Simulation summary

With r²SCAN, we obtain for lead selenide (PbSe) (space group P4$_2$/mnm, No. 136) (lattice fixed to that of HgSe) a theoretical E$_{gap}$ of 0.00 eV. Measurements on unstrained PbSe (phase not stated) find a band gap of 0.27 eV (300 K, direct, at L point). With SCAN0, we obtain for Rh$_4$Sb$_4$SeS$_3$ (space group R3, No. 146) ((0001) in-plane biaxial strain of +3%) a theoretical E$_{gap}$ of 2.06 eV. Calculations on CeSF (space group P4/nmm) with LDA yield an average DOS within approximately ±0.2 eV of the Fermi level of 3.076 states/eV per atom, a degree of spin polarisation around E$_F$ of 95.29 % and a maximum atom-resolved spin moment of 0.812 μB. With PBEsol, we obtain for hafnium zirconium nickel germanide (HfZr$_2$Ni$_4$Ge$_4$) (space group Immm, No. 71) (uniaxial strain ∥ [100]: +1%) an average DOS within approximately ±0.4 eV of the Fermi level of 0.435 states/eV per atom, a strain energy of 1.032 meV per atom and a uniaxial stress (tension positive) of 2.240 GPa.